r2SCAN with spin–orbit coupling gives ScB3O6 in C2 a spin-orbit-induced spin splitting in the valence band of 0.00 meV and a CB spin splitting of 0.00 meV.